Calculated properties

Crystal  Functional  Remark  Result
a single Nb adatom on Al(111)  RPBE  the same calculation in r2SCAN+rVV10 missed its lab check on barriers; functionals disagree on its spin  hopping diffusion barrier in the easiest direction 0.143 eV; barrier for exchange with a surface atom 0.421 eV
Zr adatom on bare InP(110)  rev-vdW-DF2  the same calculation in r2SCAN+rVV10 missed its lab check on barriers; the adatom is metastable, as it's lower once it enters or rearranges the surface; it may sink or react before it hops; it lies within the top layers, so is no ordinary adatom  hopping diffusion barrier in the easiest direction 1.431 eV
single Au adatom on 3% biaxially tensile-strained Cu(100)  RPBE  not checked against measurements  hopping diffusion barrier in the easiest direction 0.509 eV; barrier for exchange with a surface atom 0.619 eV
lone Cu adatom on 1.5% biaxially compressed Pt(111)  r²SCAN+rVV10  not checked against measurements; the program warned about an electronic state  hopping diffusion barrier in the easiest direction 0.183 eV